## baddeleyite (ZrO2), pair made of an oxygen-site vacancy and an oxygen-site vacancy, charge +1, spin 1/2, on the O site with 4 Zr at a mean 2.21 Å and the O site with 3 Zr at a mean 2.09 Å, about C1 symmetry, nucleus: O with 3 Zr at 2.06 to 2.12 Å, 3.63 Å from the atom with the most spin
hybrid DFT (HSE06) results
principal ¹⁷O hyperfine value (smallest in size): -4.53 MHz
principal ¹⁷O hyperfine value (middle in size): -4.63 MHz
principal ¹⁷O hyperfine value (largest in size): -12.8 MHz
core-polarization part of the isotropic ¹⁷O hyperfine coupling: 1.99 MHz